Computed values

FeCo3 (#11) / r2SCAN / Fe 3d contribution to N(EF) in states per eV per Fe atom: 0.44 / Co 3d contribution to N(EF) in states per eV per Co atom: 0.74